Computed values

[hybrid DFT (HSE06)] C on Hf's site near the interface of amorphous HfO2 on amorphous SiO2, 0.1 Å into the amorphous SiO2 from interface 2, at a site bonded to 7 O (remark: one site in one model; a metastable level; includes a wider rearrangement of the stack; not converged with the cell's size; this method missed its lab check): +1/0 CTL referenced to the VBM of amorphous HfO2 = 0.67 eV, thermodynamic transition level (+1/0), energy below the conduction band minimum of amorphous HfO2 = 4.88 eV, +1/0 CTL referenced to the VBM of amorphous SiO2 = 1.13 eV, thermodynamic transition level (+1/0), energy below the conduction band minimum of amorphous SiO2 = 6.34 eV, 0/-1 CTL referenced to the VBM of amorphous HfO2 = 4.68 eV, thermodynamic transition level (0/-1), energy below the conduction band minimum of amorphous HfO2 = 0.88 eV
[TASK on r²SCAN geometries] MgZnO2 (Pmc21) with Si on 3.12% of the Mg sites (6.6×10²⁰ cm⁻³), ordered alloy, periodic array of neutral dopants, at the undoped r2SCAN lattice, no spin-orbit coupling (remark: the same calculation in HSE06 missed its lab check): optical mass for E ∥ a in the rigid-band model of the undoped crystal at matched electron density = 0.502 mₑ, rigid-band optical effective mass of the undoped host along the b axis at the same electron density = 0.531 mₑ, c-axis optical effective mass of the undoped host at the same electron density in the rigid-band approximation = 0.513 mₑ
[DD-r²SCAN] α-Al2O3 (space group R-3c), Zn on Al's site next to interstitial H, in its lowest form at each charge (remark: the supercell may bias an open shell's anisotropy; not checked against measurements): gradient of formation energy against tensile biaxial strain, (001) plane, charge +2, p-type limit (EF at VBM) = -146 meV/%, rate of change of the formation energy with uniaxial-stress tensile strain along [100], q = +2, Fermi energy at the valence band edge, lowest value over orientations = -65 meV/%, max ∂E_form/∂ε for [100] uniaxial stress, tension positive, maximum taken over orientations, charge state q = +2, εF = VBM = -45 meV/%
[hybrid DFT (HSE06)] Si2CN4 (space group Aea2), vanadium dopant on a Si site (remark: this method missed its lab check on levels): FWHM at 300 K of the luminescence from electron capture by a centre of charge 0 = 0.78 eV
[HSE06 ΔSCF on r²SCAN+rVV10 geometries] (101) surface of α-cristobalite SiO2 with a single-silanol density of 4.9 nm⁻², N atom (in C8H21N2Sn; bonded to 2 C and Sn; accepting an H bond from O; one of 2 alike) of the adsorbed product of the step O-H* + Sn(tBu)(NMe2)3 → O-Sn(tBu)(NMe2)2* + HNMe2, coverage 0.61 per nm² (remark: not checked against measurements; the product may have lower forms): core-level N 1s binding-energy shift (relative to N bonded to 2 C and Sn in gaseous Sn(tBu)(NMe2)3) = 1.01 eV
[RPBE-D3//r²SCAN+rVV10] SiMe2Cl2 adsorbed on bare monoclinic HfO2(-111), coverage 0.76 per nm², intact (remark: not checked against measurements; at best metastable, as a reacted form is lower in r2SCAN+rVV10): ΔE_ads (negative means binding) = -0.61 eV
[hybrid DFT (HSE06)] tetragonal TiSrO3, Co dopant on a Ti site (Co(Ti)), charge -2, spin 3/2, about Ci symmetry, nucleus: Co with 6 O at 2.05 Å, part of the defect and with the most spin (remark: some of the distortion may be the host's own): integrated spin magnetization in the atom's Voronoi volume = 2.724 electrons, PAW-sphere s spin population of the atom = 0.006 electrons, Np↑ − Np↓ in the atom's PAW sphere = 0.010 electrons, d-projected spin magnetization within the atom's PAW sphere = 2.701 electrons
[DFT (r2SCAN)] a-InZnO (In:Zn = 1:2), Zn atom (bonded to 3 O and 1 H; to 4 O without the defect; 1.67 Å from the defect) at an O vacancy holding one H (charge +1; as H on metal; the missing O was bonded to 5 Zn; nearest metals Zn at 1.9 Å, Zn at 2.0 Å, Zn at 2.1 Å, Zn at 2.4 Å and Zn at 2.5 Å) (remark: not checked against measurements; a learned potential made the glass; without the cell's charged background, about 0.2 eV higher per unit of positive charge; with the core hole its sign may differ): initial-state Zn 1s binding energy relative to the average for zinc in the defect-free film = 0.57 eV, change in the atom's initial-state Zn 1s binding energy on introducing the defect = 0.29 eV
[DD-r²SCAN] GaAs, interstitial Mo (Mo(i)), in its lowest form at each charge: (+/0) defect level above the top of the valence band = 0.83 eV, rate of change with pressure of ET − EV for the (+1/0) level = -14 meV/GPa, rate of change with pressure of EC − ET for the (+1/0) level = 128 meV/GPa
[LAK on r²SCAN geometries] amorphous InGaZnO_x (In/Ga/Zn molar ratio 1/3/2), O atom (bonded to 1 In and 2 Zn; 3.91 Å from the defect) at an O vacancy with one H 3.6 Å away (charge -1; as H on metal; the missing O was bonded to 1 Ga and 3 Zn; the metals nearest to the vacant site are Zn at 1.2 Å, Ga at 1.6 Å, Zn at 2.4 Å, Ga at 3.0 Å and Ga at 3.5 Å) (remark: such values missed their lab check; a learned potential made the glass; metals trap two of the electrons, and in HSE06 such forms are almost never as stable as charge +1): nuclear quadrupole coupling constant C_Q of ¹⁷O = 4.77 MHz
[r²SCAN+rVV10//rev-vdW-DF2] H loss from adsorbed SiH2I2 to give SiHI2* and H* on the Co/Si termination of CoSi(100) in the presence of preadsorbed Si (13.7 atoms nm⁻²), 1.17 nm² cell (remark: the same calculation in rev-vdW-DF2 missed its lab check on clean surfaces' barriers; the slab's lower magnetic state isn't used; it binds differently on the clean surface; the clean surface's value is doubtful): transition-state destabilisation relative to the clean surface, both energies referenced to the gas (positive = less stable) = 1.77 eV
[PBE0-D3(BJ)/SMD//B3LYP-D4 with no outer waters] aqueous conversion of [CrO2(C2O4)(H2O)] (distorted trigonal bipyramidal, singlet, ligand bound by 2 carboxyl O) to [CrO2(C2HO4)(OH)(H2O)] (octahedral, singlet, ligand bound by 2 carboxyl O, protonated at carboxyl O), balanced by liquid water; ligand, in any protonation state: oxalate (remark: not checked against measurements): ΔG° at 25 °C = 23.7 kJ/mol
[HSE06 on r²SCAN geometries] a-InGaO (In:Ga = 1:2), O atom (bonded to 1 In and 2 Ga at 1.83 to 2.10 Å), defect-free, quenched sample 4 (remark: such values missed their lab check; a learned potential made the glass): nuclear quadrupole coupling constant C_Q of ¹⁷O = 6.16 MHz
[DFT-PBEsol] bare cobalt (0001) substrate, band of the symmetric Co-Mo stretch of Mo bonded to three Cl, five Co and O (mixed with the motion of the slab's own bonds; one mode per cell) at the reacting site after the step MoOCl4 → MoOCl3* + Cl*, 0.8 nm² cell (remark: the product may have lower forms): bond length averaged over the stretching bonds = 2.185 Å
[transition-state theory on r²SCAN+rVV10] non-crystalline La2O3, reaction La-O + H2 → La-H + H-O of one molecule with one La-O bond, at one 2.41 Å bond picked as typical, with the attacked La bonded to 7 O, and the leaving O to 3 La at angles of 104° and 122° to the bond (remark: not checked against measurements; a learned potential made the glass; other bonds change too; may be several orders of magnitude too high; the search is unsure in glasses with a metal; the attacked bond doesn't fully break; includes a lasting rearrangement of the glass; the product is barely a minimum; no tunnelling or back reaction): log₁₀ of the pseudo-first-order rate constant per bond in s⁻¹, in equilibrium with gas at 1 bar and 25 °C = -10.4
[optB88-vdW//rev-vdW-DF2] Hf(cyclo[CCHCHCHCH])(NH)Cl adsorbed on Hf/N-terminated HfN(100) (remark: the same calculation in rev-vdW-DF2 missed its lab check): formation energy (reference states: Hf(s), CH4(g), HCl(g), NH3(g), H2(g)) = -0.14 eV
[RPBE//r²SCAN+rVV10] H-covered 3C-SiC(001)-2×1, reaction SiH2(g) + H* → SiH3* (insertion in a surface bond) at a surface Si atom, 1.52 nm² cell (remark: not checked against measurements; a structure isn't fully relaxed): pre-reaction adsorption energy, negative when bound = -0.54 eV, reaction energy relative to the separated reactants = -2.11 eV
[rev-vdW-DF2] SiH3N(CH3)2 adsorbed on Ni/Si-terminated NiSi(111) precovered with 3.5 N(CH3)2 per nm², 1.16 nm² cell (remark: an adsorbed state may be short-lived): net charge of the adsorbed species by Bader analysis = -0.01 e, adsorbate-induced work function change = 0.08 eV, largest harmonic frequency of the adsorbed species = 2999 cm-1
[HSE06 on r²SCAN geometries] a-InGaZnO4 cooled at a rate of 3 × 10¹² K/s, O atom (bonded to 2 In, 1 Ga and 1 Zn at 1.83 to 2.33 Å), defect-free, quenched sample 6 (remark: such values missed their lab check; a learned potential made the glass): nuclear quadrupole coupling constant C_Q of ¹⁷O = -2.79 MHz
[RPBE] Ge atom at the [1-210]-axis symmetric tilt grain boundary on the (10-12) plane of hcp Ru, one solute atom per 0.69 nm² (remark: the same calculation in r2SCAN missed its lab check): solute segregation energy to the lowest-energy site from a substitutional site in bulk Ru (negative if bound) = -0.75 eV
[TASK] interstitial H near the interface of pseudomorphic Ge on Si(001), 7.3 Å into the Ge from interface 1, bonded to 2 Ge at charge +1, bonded to 1 Ge at charge -1 (remark: one site in one model; one charge is only metastable; a charge may be bound only by the small cell; the same calculation in HSE06 missed its lab check): E(0/-1) − EV, with EV of Ge = -0.25 eV
[ωB97M-V/C-PCM//B3LYP-D4] the aqueous oxidation of the Si-As bond of SiH2(OH)-AsH2 (a cluster model of arsenic-doped silicon) by H2O2 with F⁻, 3 further explicit waters, etchant at 1 mol/L, its parts already together, an alternative to the lowest path found, multistep oxidation (remark: this method missed its lab check): free energy of activation ΔG_act (25 °C, max. rise from reactants or any prior minimum) = 74.2 kJ/mol
[DFT (r2SCAN)] cubic SrTiO3 (Pm-3m) doped with Mo on 12.5% of the Ti sites (2.1×10²¹ cm⁻³), periodic array of neutral dopants, at the undoped r2SCAN lattice, no spin-orbit coupling (remark: not checked against measurements; its carriers are neither clearly free nor bound): calculated ε̄_d(maj) − EV of the in-gap Mo d level, majority spin = 2.22 eV, calculated bottom of the majority-spin Mo d level in the gap, above the valence band edge = 1.73 eV, calculated top of the majority-spin-channel Mo d defect band in the gap, referenced to the VBM = 2.47 eV, filling of the majority-spin Mo d level in the gap = 62 %, share on Mo of the majority-spin Mo d level in the gap = 59 %
[RPBE//rev-vdW-DF2] surface reaction CH3CH2I_ads → CH2CH2I_ads + H_ads on Ir(111) with 7.8 × 10¹⁴ cm⁻² of preadsorbed Cl, 1.03 nm² cell (remark: not checked against measurements; the search may have missed a lower arrangement of the layer): reaction energy with each species adsorbed separately = 1.15 eV
[r²SCAN ΔSCF on HSE06 geometries] a-SiO2 on a-InGaZnO4, Ga atom (bonded to 5 O at 1.87 to 2.04 Å; bonded to the added O; 3.0 Å into the amorphous InGaZnO4 from the interface) at interstitial O (charge -2; 1.8 Å into the amorphous InGaZnO4 from the interface) in a stack (remark: atoms' shifts narrowly missed their lab check; one small model of the interface; includes a wider rearrangement of the stack): Ga 2p chemical shift from the average binding energy in the bulk-like region of the amorphous InGaZnO4 in the absence of the defect = -0.99 eV
[ωB97M-V/SMD//B3LYP-D4] SiF3-Ge(GeH3)3 + HO2⁻ reaction in aqueous solution (Si–Ge bond oxidation, SiGe cluster model), 3 further explicit waters, etchant at 1 mol/L, multistep oxidation (remark: this method missed its lab check; another path, with a much lower barrier, may be taken instead; ωB97M-V's barriers for Ge and SiGe are far above those from measured etch rates): ΔG‡ component at 25 °C from the electronic energy in vacuum = 9.3 kJ/mol, continuum solvation term of the activation Gibbs energy ΔG‡ at 25 °C = 34.6 kJ/mol, ZPE contribution to ΔG‡ at 25 °C = -6.2 kJ/mol, thermal enthalpy component of the free energy barrier at 25 °C = 0.0 kJ/mol, entropic contribution (−TΔS‡) to the Gibbs free energy of activation at 25 °C = -1.1 kJ/mol
[DFT (r2SCAN)] amorphous InGaZnO_x (In/Ga/Zn molar ratio 2/1/1), 11 O atoms (those within 4 Å of the defect) at an O vacancy (charge +2; the missing O was bonded to 1 In, 2 Ga and 1 Zn; nearest metals Ga at 2.1 Å, Ga at 2.3 Å, In at 2.7 Å, Ga at 3.0 Å and Zn at 3.0 Å) (remark: not checked against measurements; a learned potential made the glass; includes a lasting rearrangement of the glass; without the cell's charged background, about 0.2 eV higher per unit of positive charge): average initial-state O 1s core-level binding energy shift relative to the same atoms in the defect-free structure = 0.12 eV
[DD-r²SCAN] AlN, Ca–Ca complex (Ca(Al)–Ca(Al)), in its lowest form at each charge (remark: not checked against measurements): (0/-) defect level above the top of the valence band = 1.54 eV, rate of change with pressure of ET − EV for the (0/-1) level = 5 meV/GPa, rate of change with pressure of EC − ET for the (0/-1) level = 39 meV/GPa
[DFT (r2SCAN)] Mo (space group Im-3m), B-C interstitial pair, 108-site supercell: B–C separation in the most stable configuration found = 2.87 Å
[DFT (r2SCAN)] Ru atom replacing W at the coincident-lattice interface between tetragonal WSi2(110) and the Si-terminated (111) face of 3C-SiC, one solute atom per 0.71 nm², matched at 4:9 surface cells, rotated by 0.2°, SiC strained by -1.7% and -2.5% (remark: this method missed its lab check; an idealized interface, with no sites tried inside the SiC; includes a transfer of charge that parted faces wouldn't have): effect of solute on work of separation, per solute atom, Rice-Wang (positive = cohesion-enhancing, negative = embrittling), SiC-side fracture surface carrying the solute = 2.98 eV, solute-induced change in the work of separation per unit area, with the solute left on the SiC fracture surface = 0.67 J/m2
[HSE06 on r²SCAN+rVV10 geometries] CaTiO3 in the perovskite structure with 2 Sr and 2 Hf substituting for Ca and Ti, respectively, per 8 f.u., one quasi-random cell, stress-free, space group Cc (remark: not checked against measurements): calculated energy gap = 4.27 eV
[DFT (r2SCAN)] interstitial O atom in the vicinity of the a-Al2O3/a-InGa3Zn2O8 interface, 2.2 Å into the amorphous InGa3Zn2O8 from interface 1, bonded to 1 Al + 1 In + 1 Zn at charge +2, bonded to 2 Al + 1 Ga + 1 Zn at charge -2, Fermi level at the VBM of amorphous InGa3Zn2O8, against O2 molecules (remark: one site in one model; includes a wider rearrangement of the stack; not converged with the cell's size; not checked against measurements): formation energy for a defect charge of 0 = 0.63 eV